compound & space group & case & theory & remark & result \\
\hline
AlAs:Te (F-43m, [Te] = 1.4×10²¹ cm⁻³, 6.25% of the As sublattice) & - & neutral dopants in a periodic supercell, undoped r2SCAN lattice parameters, without SOC & r2SCAN & not checked against measurements & penetration of the Fermi level into the conduction band 0.469 eV \\
adsorbed CH$_3$ on Rh(211) (cyclopentadienyl precoverage 1.7 nm⁻²) & - & simulation cell of 1.78 nm² in the surface plane & RPBE//rev-vdW-DF2 & the same calculation in rev-vdW-DF2 missed its lab check on clean surfaces; the search may have missed a lower arrangement of the layer & energy of adsorption (negative = exothermic) -1.81 eV \\
RhF$_6$ + HCl → RhClF$_5$ + HF TS (protolysis, gas phase) & - & quartet path, step 2 of 2 & ωB97X-D3(BJ) & - & Rh–F separation for the bond that undergoes scission in the reaction 2.61 Å; Rh-F MBO (bond broken on reaction) 0.20; H–Cl separation for the bond that undergoes scission in the reaction 3.75 Å; H-Cl MBO (bond broken on reaction) 0.00; Rh–Cl separation for the bond created by the reaction 3.01 Å; bond order (Mayer) of the Rh–Cl bond formed on going from reactants to products 0.22 \\
adsorbate-free Pt(111) surface & - & ordered monolayer of the alcohol C12H26O (R-OH → RO* + ½ H2, R = dodecyl), 5 molecules/nm², 1 per cell & rev-vdW-DF2 & this kind of calculation missed its lab check; such changes were mostly too negative & Φ$_{coated}$ − Φ$_{uncoated}$ -1.34 eV \\
interstitial H in amorphous In2O3 (in cells of 150 atoms) & - & site-averaged value & HSE06 (relaxed in HSE06) + transition-state theory with r2SCAN prefactors & a learned potential made the glass; not checked against measurements; in r2SCAN it would probably ionise first at most sites; a larger cell would probably lower r2SCAN's barrier at most sites & log10 of the hop rate (s⁻¹) for the lowest-barrier H jump between metal atoms, charge state -1, 100 °C 2.3; log10 of the hop rate (s⁻¹) for the lowest-barrier H jump between metal atoms, charge state -1, 250 °C 5.4; log10 of the hop rate (s⁻¹) for the lowest-barrier H jump between metal atoms, charge state -1, 400 °C 7.2 \\
WS2 & P63/mmc & 2H polytype, in tension along [0001], other stresses relaxed & r2SCAN+rVV10 & - & lowest normal-mode frequency of a small supercell at tensile strain ε = 7.5% (centre-of-mass translations omitted, negative for an unstable mode) 0.41 THz \\
a-In–Ga–Zn–O with cation ratio In:Ga:Zn = 1:4:1 & - & O atom (bonded to 3 Ga; 2.81 Å from the defect) at an O vacancy (charge +2; the missing O was bonded to 2 Ga and 1 Zn; nearest metals Ga at 2.3 Å, Zn at 2.4 Å, Ga at 2.6 Å, Ga at 3.5 Å and Ga at 3.6 Å) & HSE06 on r2SCAN geometries & such values missed their lab check; a learned potential made the glass & C_Q (e²qQ/h) of ¹⁷O 5.18 MHz \\
bare m-WO$_3$(001) & - & reaction NH3 → NH2* + H* (dissociative adsorption), 1.08 nm² slab cell & RPBE//r2SCAN+rVV10 & r2SCAN+rVV10 missed its lab check on barriers; the saddle may be that of another motion & activation energy from the adsorbed state 2.23 eV; saddle-point energy relative to the separated reactants 1.53 eV; backward reaction barrier 0.05 eV \\
amorphous HfO$_2$ with 6.7 OH per nm², then with OH replaced by Br at 3.3 per nm² & - & recoil ejection of Hf from the surface, kick along the outward normal to the Hf atom, which has 5 Hf-O and 2 Hf-Br bonds to the surface and lies 3.55 Å below the highest atom, 1.19 nm² cell at 0 K, one trajectory after a recoil of 22.43 eV, the departing fragment being the kicked atoms with any ligands that hung on them, less any that have broken away & r2SCAN molecular dynamics & may be off, as the trajectory didn't conserve energy well; a learned potential made the glass & sum of the atomic-sphere magnetic moments of the departing fragment at 98.22 fs 0.00 μ_B; sum of the atomic-sphere magnetic moments of the departing fragment at 122.08 fs 0.00 μ_B; sum of the atomic-sphere magnetic moments of the departing fragment at 154.51 fs 0.00 μ_B; sum of the atomic-sphere magnetic moments of the departing fragment at 201.05 fs 0.00 μ_B; sum of the atomic-sphere magnetic moments of the departing fragment at 253.46 fs 0.00 μ_B; sum of the atomic-sphere magnetic moments of the departing fragment at 296.09 fs 0.00 μ_B \\
CCCH$_2$CH$_2$CH(O)CO_ads on iridium (100) & - & - & r2SCAN+rVV10//rev-vdW-DF2 & the same calculation in rev-vdW-DF2 missed its lab check & E$_{form}$ (ref. CH$_4$(g), H$_2$O(g), H$_2$(g)) 6.11 eV \\
[Cr(C$_3$H$_2$O$_4$)(OH)(H$_2$O)$_3$] in water & - & octahedral, quartet, ligand bound by 2 carboxyl O; ligand, in any protonation state: malonate & B3LYP-D4/C-PCM with 12 explicit outer waters & - & average bond distance between Cr and the carboxyl O of the ligand 1.961 Å; d$_{avg}$(Cr–OH) 1.912 Å; ⟨r(Cr–OH2)⟩ 2.048 Å; no. of H-bonds donated to outer H₂O 7; number of HOH···solute hydrogen bonds from the outer waters 6 \\
aqueous cleavage of the Si-O bond of Si(NH2)2(OH)-OSiH3 (a cluster model of silicon oxynitride) by HO2⁻ (keeping its O-O bond) & - & 3 extra explicit H2O, [etchant] = 1 M, associative pathway & PBE0-D3(BJ)/SMD//B3LYP-D4 & this method missed its lab check; the change with temperature is unreliable; probably overstates the barrier, as another protonated group would leave first & common logarithm of the transition-state theory (TST) rate per bond per second in 1 molar etchant at 80 °C 3.5 \\
fluorinated monoclinic ZrO2(-111), with 18.0 F per nm² & - & reaction Zr(hfac)4* → Zr vacancy + Zr(hfac)4(g) at a top Zr atom (originally bonded to 6 F; already out on the surface, 6.4 Å from its lattice site), in a rebuilt form of the surface, 1.33 nm² cell & RPBE//r2SCAN+rVV10 & not checked against measurements; crowded by its periodic images; the last uptake includes an O atom's return to its site; the surface has many rebuilt forms, and lower ones may exist; the surface is metastable, as it has a lower form & etch product desorption energy -2.14 eV \\
4H-SiC & - & Ca at the C position, 4H polytype, hexagonal C site, charge state +2, Ca relaxed off-center, free-carrier scattering neglected, defect concentration 1×10²⁰ cm⁻³ & PBEsol (partly with r2SCAN force constants) + T-matrix and Boltzmann transport & the same calculation in r2SCAN missed its lab check on dopants that give free carriers; the defect's scattering is probably a little low; may not be converged in the phonon mesh; rough, as its electronic state depends on the k-points & lattice thermal conductivity perpendicular to the c axis at 300 K 139 W m⁻¹ K⁻¹; c-axis lattice thermal conductivity κ$_L$ at 300 K 126 W m⁻¹ K⁻¹ \\
alpha-quartz SiO$_2$ & P3$_2$21 & Sn-Cu pair (Sn$_{\mathrm{Si}}$–Cu$_{\mathrm{i}}$), ground-state configuration in each charge state & DD-r2SCAN & the supercell may bias an open shell's anisotropy; not checked against measurements & slope of defect formation energy vs. (001) biaxial tensile strain, charge state +2, Fermi level at VBM -89 meV/%; rate of change of the formation energy with uniaxial-stress tensile strain along [100], q = +2, Fermi energy at the valence band edge, lowest value over orientations -105 meV/%; max. dE_f/dε over orientations (uniaxial stress ∥ [100], tensile ε > 0, q = +2, E$_F$ = E$_{VBM}$) 17 meV/% \\
reaction SiH4* → SiH3* + H* on Si-terminated PtSi(011) (axes b < a < c) precovered with 3.8 CH2CHCH2 per nm² & - & simulation cell of 1.58 nm² in the surface plane & rev-vdW-DF2 & this method missed its lab check on clean surfaces' barriers; the barrier may be too low, as DFT didn't follow the whole path; it binds differently on the clean surface & ΔE$_{TS}$ relative to the clean surface (gas-phase reference for both) 0.14 eV \\